Simulation summary

* monoclinic HfO2, nitrogen interstitial (N_i), spin magnetic moments of 1 and 0 μB in charge states 0 and -1, respectively: HSE06 (remark: such barriers missed their lab check, and real ones can be far lower) classical capture barrier from the configuration-coordinate curves (electron capture at charge 0) 0.46 eV, Marcus capture barrier (electron capture at charge 0) 0.33 eV
* product complex (PC) for the ligand exchange RuF5(g) + AlCl3(g) → RuClF4(g) + AlCl2F(g), spin quartet: ωB97M-V//ωB97X-D3(BJ) (remark: not checked against measurements; spin-contaminated) enthalpy at 298 K relative to the separated reactants -261.6 kJ/mol
* polar orthorhombic (Pca21) Hf0.5Zr0.5O2 with Ce on 6.25% of the cation sites, (111) film at -3% biaxial strain, one quasi-random Hf15Zr15Ce2O64 cell, single domain, axis 1 the long one and 3 along the polarization as counted from fluorite: r2SCAN (remark: not checked against measurements) piezoelectric constant e33 -2.12 C/m², piezoelectric constant e31 -1.31 C/m², piezoelectric constant e32 -1.88 C/m², piezoelectric constant e15 -0.11 C/m², piezoelectric constant e24 0.84 C/m²
* cleavage of the Si–N bond of the silicon nitride cluster model Si(NH2)F2-N(SiH3)2 by HF in aqueous solution, extra explicit waters: 3, etchant: 1 M, mechanism: associative: ωB97M-V/SMD//B3LYP-D4 (remark: this method missed its lab check) Gibbs energy of the third intermediate relative to the separated reactants (adduct, 25 °C) -62.1 kJ/mol, Gibbs energy of the fourth transition state relative to the separated reactants (Si-N breaks, 25 °C) -43.7 kJ/mol, Gibbs energy of the product complex relative to the separated reactants (25 °C) -71.2 kJ/mol
* (41-51) twin boundary in WC-type WC: r2SCAN (remark: not checked against measurements) grain boundary energy 3.892 J/m², excess volume per area 0.31 Å
* CHOH* fragmentation step giving CH* + OH* on an Pt(111) slab: rev-vdW-DF2 (remark: not checked against measurements) reaction energy (each species adsorbed separately) 0.23 eV
* dimerized Ge(100)-(2×1) slab with one Ge–OH and one Ge–H bond per dimer (all Ge–OH on the same side of the row), band of the bend of GeH bonded to three Ge (6 modes per cell) at the reacting site after the step O-H* + HfCl4 → O-HfCl3* + HCl, cell covering 1.3 square nanometres: PBEsol (remark: the product may have lower forms) harmonic wavenumber (intensity-weighted mean) 516 cm-1
* NH2-terminated α-cristobalite SiO2(101) (4.9 NH2/nm²), band of the rock of CH3 bonded to C (mixed with the rock of CH2 bonded to C and N; the 4th highest in wavenumber of 4 such; 2 modes per cell) at the reacting site after the step N-H* + Hf(NEtMe)4 → N-Hf(NEtMe)3* + HNEtMe, cell covering 1.6 square nanometres: PBEsol (remark: such values missed their lab check in r2SCAN+rVV10; one of several forms of this termination; the product may have lower forms) harmonic wavenumber (intensity-weighted mean) 762 cm-1
* C2H6* dissociation to 2 CH3* on the Co/Si termination of CoSi2(110): r2SCAN+rVV10//rev-vdW-DF2 (remark: not checked against measurements) reaction energy (each species adsorbed separately) -0.25 eV
* Mo(110) slab with a p(2×1) array of O adatoms in threefold-coordinated hollows (½ monolayer), N atom (in C2H6N; bonded to 2 C, and to 2 Mo of the surface) of the adsorbed product of the step Ti(NMe2)4 → Ti(NMe2)3* + NMe2*, surface coverage 0.89 nm⁻²: RPBE ΔSCF on r2SCAN+rVV10 geometries (remark: its lab check passed, but had no case like this; the product may have lower forms) core-level N 1s binding energy (from the Fermi level, calibrated to one measured line) 398.30 eV
* interstitial H in amorphous In2O3, 180-atom sample no. 1: r2SCAN + transition-state theory (remark: a learned potential made the glass; not checked against measurements) ratio of the proton's diffusivity to the deuteron's (at 100 °C) 3.0, ratio of the proton's diffusivity to the deuteron's (at 200 °C) 2.5, ratio of the proton's diffusivity to the deuteron's (at 300 °C) 2.1, ratio of the proton's diffusivity to the deuteron's (at 400 °C) 1.8
* reaction Ti(CH3)Cl3(g) + 21/4 SiH3Cl(g) → TiSi2(s) + SiCl3CH3(g) + 3/4 SiHCl3(g) + 3/2 SiCl2(g) + 15/2 H2(g): rev-vdW-DF2 (remark: this method missed its lab check, putting depositions too far uphill) electronic reaction energy 0.33 eV, reaction free energy with each gas at 1 bar (200 °C) -2.01 eV, reaction free energy with each gas at 1 bar (300 °C) -2.44 eV, reaction free energy with each gas at 1 bar (400 °C) -2.88 eV
* isolated Sn atom on substrate-free 1H-WS2 single layer with a same-side S vacancy pair on nearest-neighbour sites of the upper face: HSE06+rVV10 on r2SCAN+rVV10 geometries (remark: not checked against measurements; assumes that the spin changes freely) barrier to pass through the sheet from where it lands (from above) 5.94 eV, barrier to pass through the sheet from where it lands (from below) 3.94 eV
* oxygen vacancy in amorphous Ga2O3, 180-atom supercell, sample 8, EF at the CBM, referenced to ½O2: HISS (remark: a learned potential made the glass; not checked against measurements; the highest saddle's energy is only estimated) lowest formation energy plus long-range migration barrier (charge +2) 6.82 eV
* amorphous In-Ga-Zn oxide (In:Ga:Zn = 2:1:1), In atom (neighbours O at 2.06, 2.07, 2.08, 2.13 and 2.50 Å; nearest metal Ga at 3.11 Å; 2.34 Å from the defect) at an O vacancy (charge +1; the missing O was bonded to 3 In and 1 Zn; nearest metals In at 2.0 Å, Zn at 2.1 Å, In at 2.3 Å, In at 2.3 Å and In at 3.7 Å): HSE06 on r2SCAN geometries (remark: not checked against measurements; a learned potential made the glass; it may ionize in a larger cell; this method's Ga and In couplings were 30 to 70% too small in two measured radicals; the isotropic part lacks core polarization; this form is never the stable one in HSE06) isotropic ¹¹⁵In hyperfine coupling 317 MHz, principal ¹¹⁵In hyperfine value (smallest in size) 306 MHz, principal ¹¹⁵In hyperfine value (middle in size) 307 MHz, principal ¹¹⁵In hyperfine value (largest in size) 337 MHz
* amorphous In-Zn oxide (In:Zn = 1:1), metal atom (of those within 4 Å) whose 1s level changes most at an O vacancy (charge +2): HSE06 ΔSCF on r2SCAN geometries (remark: not checked against measurements; a learned potential made the glass; without the cell's charged background, about 0.2 eV higher per unit of positive charge; some sites include a lasting rearrangement of the glass) core-level Zn 2p binding-energy shift (relative to its element's mean in the defect-free film, mean over 9 sites where that is Zn) 0.50 eV, core-level Zn 2p binding-energy shift (relative to its element's mean in the defect-free film, lowest of 9 sites where that is Zn) -0.05 eV, core-level Zn 2p binding-energy shift (relative to its element's mean in the defect-free film, highest of 9 sites where that is Zn) 1.00 eV, core-level Zn 2p binding-energy shift (relative to its element's mean in the defect-free film, mean over the 3 sites where it's bonded to 3 O) 0.78 eV, core-level Zn 2p binding-energy shift (relative to its element's mean in the defect-free film, mean over the 6 sites where it's bonded to 4 O) 0.36 eV
* F on O's site in amorphous In-Zn oxide (In:Zn = 2:1), at an O site originally bonded to In at 2.05 Å, In at 2.10 Å, In at 2.20 Å, In at 2.34 Å, Fermi level at the conduction band minimum, against ½F2 and ½O2: HSE06 (relaxed in HSE06) (remark: a learned potential made the glass; not checked against measurements; one site in one model) formation energy (charge +1) -2.10 eV
* the aqueous cleavage of the Si-O bond of Si(NH2)3-OSiH3 (a cluster model of silicon oxynitride) by water (helped by H3PO4), 3 further explicit waters, etchant at 1 mol/L, associative path: PBE0-D3(BJ)/SMD//B3LYP-D4 (remark: this method missed its lab check) Gibbs energy of the fourth intermediate relative to the separated reactants (adduct, 25 °C) -50.8 kJ/mol, Gibbs energy of the fifth transition state relative to the separated reactants (Si-O forms and H transfer, 25 °C) -23.3 kJ/mol, Gibbs energy of the fifth intermediate relative to the separated reactants (adduct, 25 °C) -86.0 kJ/mol, Gibbs energy of the sixth transition state relative to the separated reactants (Si-O breaks and H transfer, 25 °C) -15.2 kJ/mol, Gibbs energy of the product complex relative to the separated reactants (25 °C) -54.4 kJ/mol
* gaseous ReCp(CO)3: ωB97M-V//PBE0-D3(BJ) ground-state spin multiplicity 1
* free-standing monolayer h-BN: HSE06 (remark: such values missed their lab check) valence band maximum relative to the vacuum level -6.57 eV
* single gas-phase pair of neutral Ar and Tl atoms, lowest-energy state found, zero impact parameter, as a function of c.m. collision energy: scalar-relativistic CCSD(T) (remark: not checked against measurements; lacks spin-orbit coupling, which matters here) distance of closest approach (at 1 eV) 2.457 Å, distance of closest approach (at 3 eV) 2.141 Å, distance of closest approach (at 10 eV) 1.785 Å, distance of closest approach (at 30 eV) 1.469 Å, distance of closest approach (at 100 eV) 1.140 Å
* surface-bound CH3CC on silicon-terminated Mo3Si(110): optB88-vdW//rev-vdW-DF2 (remark: the same calculation in rev-vdW-DF2 missed its lab check) formation energy (against CH4(g) and H2(g)) 3.34 eV
* alpha-Al2O3 (space group R-3c, rhombohedral), yttrium at the aluminum position (Y_Al), charge +1, spin 1/2, about C1 symmetry, nucleus: Al with 5 O at 1.79 to 2.00 Å, 2.34 Å from the atom with the most spin: PBEsol on HSE06 geometries net spin on the atom (in its Voronoi cell) -0.001 electrons
* t-KNbO3(001) (space group P4mm) between Ru-terminated RuAl(001) electrodes in short circuit, 17-cation-layer film, NbO2 termination, CsCl-structured RuAl strained to the film lattice, abrupt monodomain model, polarization pointing from the first layer to the last: r2SCAN+rVV10 (remark: not checked against measurements; the electrode is strained by up to 5.8%) out-of-plane polar cation-anion offset in cation plane 7 0.11 Å, out-of-plane polar cation-anion offset in cation plane 8 0.06 Å, out-of-plane polar cation-anion offset in cation plane 9 0.11 Å, out-of-plane polar cation-anion offset in cation plane 10 0.06 Å, out-of-plane polar cation-anion offset in cation plane 11 0.11 Å, out-of-plane polar cation-anion offset in cation plane 12 0.06 Å